Calculated properties

1. Cu3AsTe4 in I-42m, -2% uniaxial strain along [100]: DFT-PBEsol (remark: metallic, and in good metals electrons carry most of the heat; the lattice part leaves out scattering by electrons, so may be too high) lowest q = 0 optical phonon frequency ν_opt (minus sign if imaginary) 52.91 cm^-1, mean phonon thermal conductivity κ_ph at a temperature of 300 K 5.792 W/(m K), phonon thermal conductivity κ_ph in the plane normal to c at room temperature 6.162 W/(m K), c-axis κ_lat at room temperature 5.050 W/(m K), mean phonon thermal conductivity κ_ph at room temperature, excluding phonon-isotope scattering 5.894 W/(m K); vs experimental value: unstrained Cu3AsTe4 (phase not stated): thermal conductivity 5.9 W/(m K) (300 K)
2. In2Ni3Ge in P6/mmm: DFT-r2SCAN calculated E_gap 0.00 eV
3. ZrSe2Br2 in C2/m, biaxial ε_∥ = -1.2%, (001) plane: r2SCAN+rVV10 calculated E_gap 1.49 eV
4. HgCaC4N4S4 in I-4: DFT-r2SCAN ρ 2.777 g cm⁻³, nearest-neighbor distance averaged over all atoms 1.491 Å, a 11.89 Å, avg. NN distance at the Ca site (4 neighbors) 2.357 Å